Simulation summary

We ran PET-OMat-S (machine-learned potential) on a neutral Te-on-S antisite (site 3 of 4) in Pt5S4Se3Te3 (P3m1) (45-atom cell, from the pure elements) (remark: doubtful: it includes the strain energy of another functional's geometry) and found that its formation energy is -0.19 eV.